Computed values

Compound, Symmetry, System, Theory, Remark, Result
quartz-type GeO2, -, "Ge-site Y (Y_Ge), charge 0, spin 1/2, about C1 symmetry, nucleus: Ge with 4 O at 1.73 to 1.74 Å, 4.43 Å from the atom with the most spin", DD-PBE0 on HSE06 geometries, "a lower, rearranged state exists", nuclear quadrupole coupling constant C_Q of ⁷³Ge 8.34 MHz; net unpaired spin inside the atomic Voronoi polyhedron 0.000 electrons
monoclinic ZrO2, -, "Ge–Ge defect pair (Ge_Zr–Ge_Zr), charge -1, spin 1/2, about C1 symmetry, nucleus: Ge with 3 O at 1.83 to 1.87 Å, part of the defect and with the most spin", hybrid DFT (HSE06), this charge is never the stable one, nuclear quadrupole coupling constant C_Q of ⁷³Ge 33.1 MHz; EFG asymmetry parameter η 0.61; net unpaired spin inside the atomic Voronoi polyhedron 0.486 electrons; s-orbital spin population in the atom's PAW sphere 0.286 electrons; spin-up minus spin-down p occupation in the atom's PAW sphere 0.141 electrons; d contribution to the site's PAW-sphere spin magnetisation -0.001 electrons
wurtzite GaN, P63mc, "Ca on Ga's site next to Ge on Ga's site, charge +1, spin 1/2, about C1 symmetry, nucleus: Ge with 4 N at 1.83 to 1.89 Å, part of the defect, 4.92 Å from the atom with the most spin", hybrid DFT (HSE06), -, nuclear quadrupole coupling constant C_Q of ⁷³Ge 15.8 MHz; EFG asymmetry parameter η 0.14; net unpaired spin inside the atomic Voronoi polyhedron 0.000 electrons
alpha-Al2O3, R-3c, "Cl on O's site next to Ge on Al's site, charge -1, spin 1/2, about C1 symmetry, nucleus: Ge with 3 O at 2.01 to 2.10 Å and 1 Cl at 2.65 Å, part of the defect and with the most spin", PBEsol on HSE06 geometries, -, nuclear quadrupole coupling constant C_Q of ⁷³Ge 136 MHz; net unpaired spin inside the atomic Voronoi polyhedron 0.502 electrons
β-Ga2O3, "C2/m, monoclinic", "Zn–Ge defect pair (Zn_Ga–Ge_Ga), charge +1, spin 1/2, on the Ga site with 4 O at a mean 1.84 Å and the Ga site with 4 O at a mean 1.84 Å, about C1 symmetry, nucleus: Ge with 4 O at 1.74 to 1.78 Å, part of the defect, 4.73 Å from the atom with the most spin", hybrid DFT (HSE06), -, nuclear quadrupole coupling constant C_Q of ⁷³Ge -19.3 MHz; EFG asymmetry parameter η 0.21; net unpaired spin inside the atomic Voronoi polyhedron 0.000 electrons
w-AlN, -, "vacancy–Ge defect pair (V_N–Ge_Al), charge +1, spin 1/2, about Cs symmetry, nucleus: Ge with 3 N at 1.93 Å, part of the defect and with the most spin", r2SCAN on HSE06 geometries, -, nuclear quadrupole coupling constant C_Q of ⁷³Ge 37.7 MHz; net unpaired spin inside the atomic Voronoi polyhedron 0.225 electrons